Calculated properties

Calculations on interstitial B in wurtzite BeO (space group P63mc) (charge +3) with HSE06 yield an on-site force constant of B along the softest direction of 24.8 eV/Å², a B self-force constant in the principal direction of intermediate stiffness of 32.0 eV/Å² and a maximum principal value of the onsite force-constant tensor Φ_ii of the boron atom of 35.7 eV/Å².